DFT results

With r²SCAN, we obtain for YGe3 (Cmcm) (+2% uniaxial strain along [010], other dimensions held) (remark: without LO-TO splitting) a highest zone-center phonon of 245 cm⁻¹. With PBEsol, we obtain for InSb (indium(III) antimonide) (R-3m) a density of states within about 0.2 eV of the Fermi level of 0.618 states/eV per atom and a mean Fermi velocity of 10.07 10⁵ m/s. Calculations on CuBi₂VO₆ (C2/m) (using the CuBi₂MnO₆ cell parameters) with PET-OMat-S (machine-learned potential) (remark: without LO-TO splitting) yield a highest zone-center phonon of 677 cm⁻¹. Calculations on Ti₅MoN₆ (P-62m) with PBEsol+DMFT yield a largest lasting moment of a d shell in the paramagnet of 0.247 μB, a largest instantaneous moment of a d shell of 1.657 μB and a mass enhancement of the quasiparticles of 1.262. Calculations on Co4Si (I4/m) (-1% uniaxial strain along [001]) with MACE-MPA-0 (machine-learned potential) yield a volume of 11 Å³ per atom. With PBEsol, we obtain for Hf₂CSb (R-3m) (remark: without LO-TO splitting) a highest zone-center phonon of 588 cm⁻¹. Calculations on La₂CuSi (Pmmm) with MS-B86bl yield a volume of 25 Å³ per atom. Calculations on CdMg₃S₃Se (R3m) with PBEsol yield an electron effective mass of 0.21 electron masses. Calculations on 2H-WSe2 (P63/mmc) (+2.25% biaxial strain in the (0001) plane, other dimensions held) with rev-vdW-DF2 yield a lowest optical phonon at the zone centre (negative if imaginary) of 20.37 cm⁻¹. With r²SCAN, we obtain for V2MoO8 (Cmm2) (+2% biaxial strain in the (001) plane, other dimensions held) a mean distance to the nearest neighbour of 1.733 Å and a longest distance from V to its first shell of neighbours of 2.027 Å. Calculations on Nb₄N₅ (I4/m) (ε_[100] = -0.75%, uniaxial) with HSEsol yield a theoretical band gap of 0.0 eV. Calculations on In₆GaAlAs₈ (R3m) (using the In₆GaAlP₈ cell parameters) with HSE06 yield a theoretical smallest direct gap of 0.973 eV. With r²SCAN, we obtain for Li₂SnGeSeS₃ (Cm) a formation energy of -0.9 eV per atom. With PBEsol+SOC, we obtain for Heusler FeCo₂In a magnetic moment of 1.3 μB per atom. Calculations on AgCd2AlS4 (I-42m) with r2SCAN+D4 yield a formation energy of -0.9 eV per atom. Calculations on chalcopyrite lithium indium selenide with SOGGA yield a mean electronic relative permittivity of 6.016, a long-wavelength refractive index (mean over directions) of 2.453 and a birefringence (extraordinary less ordinary index) of 0.088. Measurements on LiInSe2 (Pna21) find a refractive index of 2.2977 (single crystal, at 1000 nm, least principal value, as-grown crystal, n_X). Calculations on Al₃P₂As (I-4m2) with TASK yield a hole mass (harmonic mean over directions) of 0.355 m_e. With LDA, we obtain for VTi₂SiC₄ (P3m1) (ε_[11-20] = -1.5%, uniaxial) a density of states within about 0.2 eV of the Fermi level of 0.370 states/eV per atom. With r²SCAN, we obtain for Cs₂KNa₃F₆ (C2) (remark: without LO-TO splitting) a highest zone-center phonon of 355 cm⁻¹. With r²SCAN, we obtain for Rh3Pt3Au2Zn4 (I4/mmm) a lowest optical phonon at the zone centre (negative if imaginary) of 70.51 cm⁻¹. With PET-OMat-S (machine-learned potential), we obtain for FePt₅ (Cmmm) a lowest optical phonon at the zone centre (negative if imaginary) of 89.35 cm⁻¹. With r2SCAN+rVV10, we obtain for In₂MnSnS₄ (I-42m) a formation energy of -0.6 eV per atom. Calculations on Si₂Ge₃C (Imm2) (at a pressure of 10 GPa) with HSE06 yield a volume of 16 Å³ per atom. Calculations on PbGaAlSe₄ (P4/nbm) (using the PbGaAlS₄ cell parameters) with PBEsol (remark: without LO-TO splitting) yield a highest zone-center phonon of 403 cm⁻¹. With LDA, we obtain for half-Heusler ScRhTe a volume of 20 Å³ per atom. With r²SCAN, we obtain for BiCrO3 (R3c) a density of 8.620 g/cm³, a mean distance to the nearest neighbour of 2.048 Å, a lattice constant a of 5.515 Å, a lattice constant c of 13.56 Å and a mean distance from the Cr site to its 6 nearest neighbours of 1.991 Å. When BiCrO3 (perovskite, C2/c) is measured, the density is 8.715 g/cm³ (from unit-cell volume). With PBEsol, we obtain for InAl₂NP₂ (Imm2) (at a pressure of 4 GPa) a theoretical smallest direct gap of 0.975 eV. Calculations on Al₅N₂PAs₂ (Cm) with r²SCAN yield a hole mass (harmonic mean over directions) of 0.448 m_e. With HSEsol, we obtain for ZrTiMo₂N₄ (Pmmm) a theoretical band gap of 0.0 eV. Calculations on Hg₂ZnSe₂Te (I-4m2) with HSE06 yield a formation energy of -0.4 eV per atom. With LDA, we obtain for NbPt₃ (Pm-3m) (+1% equibiaxial strain in (001)) a density of states within about 0.2 eV of the Fermi level of 1.381 states/eV per atom and a mean Fermi velocity of 2.325 10⁵ m/s. Calculations on AuO (P4₂/mmc) with HSE06 (remark: without LO-TO splitting) yield a highest zone-center phonon of 419 cm⁻¹.